DFT results

PBEsol ΔSCF on r2SCAN+rVV10 geometries run on hydroxylated wurtzite ZnO(0001), with 5.6 bridging OH per nm², surface Zn atom (bonded to 3 O, and to O of the adsorbate; 1.3 Å below the adsorbate-free surface's top heavy atom; one of 2 alike) beside the adsorbed product of the step OH* + H2O2 → OOH* + H2O, coverage 0.92 per nm² (remark: the slab has an unscreened polarization field; the slab's own field lowers the top's lines by roughly 0.2 eV against the substrate's; the product may have lower forms) finished: EB(Zn 2p3/2) − EB(substrate Zn 2p3/2) = 0.04 eV
HSE06 ΔSCF on r2SCAN+rVV10 geometries run on hydroxylated monoclinic HfO2(001), with 7.6 bridging OH per nm², Zn atom (in C2H5Zn; bonded to C, and to 3 O of the surface) of the adsorbed product of the step O-H* + ZnEt2 → O-ZnEt* + C2H6, coverage 0.95 per nm² (remark: not checked against measurements; the product may have lower forms) finished: Zn 2p3/2 CLS relative to Zn with 2 C neighbors in gaseous Zn(C2H5)2 = -2.00 eV